With HSE06+D3, we obtain for rhombohedral Cu₄KAsTe (R3m) a calculated band-gap energy of 0.00 eV.
With r2SCAN, we obtain for monoclinic Bi₂Te₂O₇ (C2/m) a density of 7.04 g/cm³, a ΔE vs. competing phases of 52 meV per atom and a cohesive energy Ec of 3.81 eV atom⁻¹.
With r2SCAN, we obtain for Sr3La2As4 (Pnma) (no spin) a density of 5.22 g/cm³ and a cohesive energy Ec of 4.27 eV atom⁻¹.
Calculations on tetragonal MnLuAsTe (P4/nmm) with r2SCAN+rVV10 yield a maximum local magnetic moment of 3.96 Bohr magnetons, a μ_0M_s of 0.00 T, an absolute value of the spin polarization at EF of 0.00 % and an energy of the lowest non-ferromagnetic order relative to the ferromagnetic state of -342 meV per magnetic atom.
Calculations on triclinic AgBa₂C (P1̄) with r2SCAN yield a density of 4.61 g/cm³, a ΔE vs. competing phases of 34 meV per atom, a cohesive energy Ec of 3.80 eV atom⁻¹ and an electronic DOS g(EF) of 0.73 per eV per atom.
With r2SCAN, we obtain for hexagonal GaCo₃Ti₃Ge₂ (202̄1) (P6̄2m) a surface energy γ of 1.97 J/m2.
With r2SCAN, we obtain for cubic Ni₂V₃Ge (Fd3̄m) a G-modulus of 101 GPa and a Young's modulus E of 257 GPa.
Calculations on 2H-WTe2 (P63/mmc) with r2SCAN+rVV10 yield a B0 of 41 GPa.
Calculations on tetragonal ReMo₇Si₁₆ (201) (P4/mmm) with PBEsol yield a surface energy γ of 2.34 J/m2.
Experiment gives BaB2O4 (R3c) a density of 3.85 g/cm³ (β, 298 K). With r2SCAN, we obtain for BaB2O4 (R3c) a density of 3.83 g/cm³, a ΔE vs. competing phases of 8 meV per atom and a cohesive energy Ec of 6.58 eV atom⁻¹.
Calculations on monoclinic CsO₄Cl (Cm) with HSE06 yield a calculated direct band gap of 2.80 eV and a calculated band gap in the presence of spin-orbit coupling of 2.78 eV.
With HSE06, we obtain for Zn5Al6SiO16 (P2/m) a net spin moment of 0.00 μB/atom.